First-principles data

compound; symmetry; method; remark; formation energy [eV atom⁻¹]
Ca4Mg2As2BiSb; Cm, No. 8; DFT-LDA; doubtful: it includes the strain energy of another functional's geometry; -1.01
Sb5Se5S2; C2/m, No. 12; PET-OMat-S (machine-learned potential); -; -0.19
TiPtSi2; Pmn21; DFT (PBEsol); -; -0.65
Sc4BiSe3; I4/mmm, No. 139; r2SCAN meta-GGA; -; -1.52
HfSnS4; Imma; DFT (PBEsol); -; -0.95
Ga4AlBN4BiSb; Cm, No. 8; DFT (PBEsol); -; -0.05
TaGaOCl4; C2, No. 5; r²SCAN+rVV10; -; -1.72
LiBSe2; I-42d, No. 122; r2SCAN meta-GGA; -; -0.66
Hf2TiSe6; C2/m, No. 12; r²SCAN+D3(BJ); -; -1.47
Cu4InSn2Bi; Pmm2; DFT-LDA; doubtful: it includes the strain energy of another functional's geometry; 0.00
MgCdZn4S2Se4; P1, No. 1; WC; -; -0.74
Pt3SnSeS7; Cm, No. 8; PET-OMat-S+D3(BJ) (machine-learned potential); doubtful: it relaxed to a cell whose proportions differ from the given one's by over 8%; -0.47
AgSn4Sb5; I4/mmm, No. 139; SOGGA; doubtful: it includes the strain energy of another functional's geometry; 0.01
Ti2CrCN2; Immm, No. 71; r²SCAN+rVV10; doubtful: it includes the strain energy of another functional's geometry; -1.35
ZrClBr2; Cmcm; SCAN+rVV10; -; -1.88
BeZnTe2; I-42d, No. 122; TM; doubtful: it includes the strain energy of another functional's geometry; -0.33